MoSiO₅(001) slab (P4/n) by DFT-r2SCAN → specific surface energy 0.19 J/m^2
MnCN2 (R-3m), (01-12) surface by DFT-r2SCAN → specific surface energy 0.43 J/m^2
LiFeCr4S8 (F-43m), (100) surface by DFT-r2SCAN (remark: may be polar) → specific surface energy 0.67 J/m^2
FeIr₃(321) slab (I-43m) by DFT-r2SCAN → specific surface energy 2.73 J/m^2
ScMnSi (P-62m), (10-10) surface by DFT-r2SCAN → specific surface energy 1.83 J/m^2
Ni2In-type SrF2 (P63/mmc), (10-11) surface by DFT-r2SCAN (remark: perhaps lowered by a distortion) → specific surface energy 0.41 J/m^2 [experiment: SrF2 (fluorite, Fm-3m): surface energy = 0.356 J/m² (controlled cleavage)]
Ba3Sn4Ge2 (P3m1), (11-20) surface by DFT-r2SCAN → specific surface energy 0.56 J/m^2
TiNbFe₄Sn₂(112) slab (P4/mmm) by DFT-r2SCAN → specific surface energy 1.70 J/m^2
AlBrF₄(100) slab (P2₁/c) by DFT-r2SCAN → specific surface energy 0.38 J/m^2
Y₂Zr₂O₇(10-1) slab (Cm) by DFT-r2SCAN → specific surface energy 1.01 J/m^2
Mn₃Si(100) slab (Pm-3m) by DFT-r2SCAN → specific surface energy 1.94 J/m^2
Tb₃SnB(110) slab (Pm-3m) by DFT-r2SCAN (remark: perhaps lowered by a distortion) → specific surface energy 1.20 J/m^2
Fe₉Si(10-14) slab (R-3m) by DFT-r2SCAN → specific surface energy 2.59 J/m^2
NaHgBi(210) slab (Pnma) by r2SCAN+rVV10 → specific surface energy 0.39 J/m^2
NaMgP(001) slab (P4/nmm) by DFT-r2SCAN → specific surface energy 0.35 J/m^2
Ba₂HfNb₄O₉(100) slab (P4/mmm) by DFT-r2SCAN → specific surface energy 1.36 J/m^2
NiTh₄N₄(001) slab (P4/nmm), spin-restricted by DFT-r2SCAN → specific surface energy 1.19 J/m^2
Co₂TiIn(0001) slab (P6₃/mmc) by DFT-r2SCAN → specific surface energy 1.93 J/m^2
CaAuSb(10-12) slab (P6₃/mmc) by r2SCAN+rVV10 → specific surface energy 0.73 J/m^2
Ag₂CuSO₃F₄(1-10) slab (P1) by DFT-r2SCAN → specific surface energy 0.31 J/m^2
SnNb2O6 (C2/c), (110) surface by DFT-r2SCAN → specific surface energy 0.69 J/m^2
Rb3CaY3Te7 (R3m), (11-20) surface by r2SCAN+rVV10 → specific surface energy 0.60 J/m^2
HgZn4Se5 (I-4), (312) surface by r2SCAN+rVV10 → specific surface energy 0.50 J/m^2
ZnSnSbAs(0001) slab (R3m) by r2SCAN+rVV10 → specific surface energy 0.47 J/m^2